DFT results

Formula & Space group & Method & Result \\
\hline
Ag3MoBr8 & C222 & r2SCAN+U+rVV10 & μ_0M 0.052 T; spin polarization P at the Fermi energy 60 % \\
FeRuRhSi & F-43m & r²SCAN & μ_0M 1.05 T; spin polarization P at the Fermi energy -54 % \\
KLiNp2Br8 & P-1 & r2SCAN+rVV10 & μ_0M 0.23 T \\
Cu6FeGeS8 & F-43m & r²SCAN & μ_0M 0.085 T; spin polarization P at the Fermi energy 42 % \\
Sr5Ca3Co6Fe2O24 & P1 & r2SCAN+U & μ_0M 0.68 T; spin polarization P at the Fermi energy 100 % \\
C5H14N2O7Se2V & P21 & r2SCAN+rVV10 & μ_0M 0.040 T \\
Co2FeS4 & P4122 & r²SCAN & μ_0M 0.21 T; spin polarization P at the Fermi energy -11 % \\
Na5IrO6 & C2/m & r²SCAN & μ_0M 0.16 T; spin polarization P at the Fermi energy 100 % \\
Fe4Ni5 & I4/mmm & r²SCAN & μ_0M 1.80 T; spin polarization P at the Fermi energy -69 % \\
Ca2Co5B4 & Fmmm & r²SCAN & μ_0M 0.015 T; spin polarization P at the Fermi energy -12 % \\
VCrGe & Pnma & r²SCAN & μ_0M 0.28 T; spin polarization P at the Fermi energy -21 % \\
La2Ir4BiSb3 & P-4m2 & r²SCAN & μ_0M 0.043 T; spin polarization P at the Fermi energy 13 % \\